First-principles data

Q: What does HSE06 hybrid DFT give for K2LiZnF6 [Fm-3m]?
A: The calculated bandgap energy is 0.72 eV.

Q: What does GW (G0W0@r²SCAN) give for AgTaO3 [P4/mbm]?
A: The calculated bandgap energy is 3.61 eV.